- AgAsSe3 (space group P21): r²SCAN+rVV10 E_f -0.07 eV atom⁻¹
- CaY2ZrO6 (space group R3): r²SCAN E_f -3.69 eV atom⁻¹
- HfTi2O5 (space group P21): r²SCAN+U E_f -3.40 eV atom⁻¹
- Cu3MoO3 (space group Amm2): r²SCAN E_f -1.13 eV atom⁻¹
- CuHfVO5 (space group P-1): r²SCAN E_f -2.60 eV atom⁻¹
- Zr3Os3Si2B (space group P-62m): r²SCAN E_f -0.82 eV atom⁻¹
- GaSi2 (space group P-3m1): r²SCAN E_f 0.33 eV atom⁻¹
- AlGeSe (space group P-3m1): r²SCAN+rVV10 E_f -0.58 eV atom⁻¹
- VCrH4 (space group P4/mmm), no spin: r²SCAN E_f -0.05 eV atom⁻¹
- ScMg2Si2 (space group P4/mmm): r²SCAN E_f -0.25 eV atom⁻¹
- Ca2La2O5 (space group P-3): r²SCAN E_f -3.42 eV atom⁻¹
- AlSi2C2N (space group P6_3mc): r²SCAN E_f -0.71 eV atom⁻¹
- MgGeS3 (space group P-1), no spin: r²SCAN+rVV10 E_f -0.88 eV atom⁻¹
- Ag3Fe3Al2O3F12 (space group R32): r²SCAN E_f -2.43 eV atom⁻¹
- Rh2GeS5 (space group P-1): r²SCAN+rVV10 E_f -0.47 eV atom⁻¹
- CrTc2O2F7 (space group C2/c): HSE06 E_f -2.38 eV atom⁻¹